DFT results

| Crystal | Space group | Functional | Remark | Formation energy from the elements [eV per atom] | expt. |
|---|---|---|---|---|---|
| Sr4SeTe2S | Cmmm | PBEsol | - | -1.86 | - |
| Nb6PtSn | Pm-3, no. 200 | r2SCAN | - | -0.30 | - |
| CaMgS2 | P4/mmm, no. 123 | PBEsol+SOC | - | -1.78 | - |
| Zr3WSi2 | Fmm2, no. 42 | HSE06 | - | -0.65 | - |
| CdNi2AuN | P4/mmm, no. 123 | r2SCAN | - | 0.15 | - |
| Cd3S2Te | P3m1, no. 156 | PBEsol | - | -0.51 | - |
| NbWTiC3 | P3m1, no. 156 | BEEF-vdW | - | 0.04 | - |
| ScNi4In | Cmmm | r2SCAN+rVV10 | doubtful: it includes the strain energy of another functional's geometry | -0.25 | - |
| InH3 | Immm, no. 71 | LAK | doubtful: it includes the strain energy of another functional's geometry | 0.29 | - |
| Mg3Al3Sb3SO2 | Cm, no. 8 | r2SCAN | doubtful: the cell's symmetry or starting geometry may have kept it from a lower structure | -1.11 | - |
| Hf2Ti3NbN6 | P-3m1 | HSE06 | doubtful: it includes the strain energy of another functional's geometry | -1.65 | - |
| CaWS4 | I4_1/a, no. 88 | MACE-MPA-0 (machine-learned potential) | - | -0.90 | - |
| KLu2FeS6 | R-3, no. 148 | r2SCAN+rVV10 | doubtful: it includes the strain energy of another functional's geometry | -1.33 | - |
| MgAu3B | Amm2, no. 38 | r2SCAN | - | 0.08 | - |
| YZr2N3 | P-3m1, no. 164 | vdW-DF3-opt2 | - | -1.99 | - |
| NbSi2C3 | I-4m2, no. 119 | LDA | - | 0.10 | - |
| Ni2Cu2InSn | I4mm, no. 107 | HSE06 | - | -0.08 | - |
| RbCN | Pmmn, no. 59 | HSE06 | - | -0.31 | RbCN (Fm-3m): formation enthalpy = -117 kJ/mol (298.15 K) |
| MgSbSe2I | C2/m, no. 12 | r2SCAN+SOC | - | -0.85 | - |
| HgCd3Te4 | Pmm2, no. 25 | PET-MAD-S 1.6 (machine-learned potential) | - | -0.49 | - |
| TaNb2C2 | R-3m | MACE-MPA-0 (machine-learned potential) | - | -0.60 | - |
| BaZrN2O8 | P-3m1, no. 164 | PBEsol | - | -1.39 | - |
| YAg2In4 | P4/mmm, no. 123 | r2SCAN | - | -0.29 | - |
| HfGaAl2 | I4/mmm, no. 139 | r2SCAN-L | - | -0.41 | - |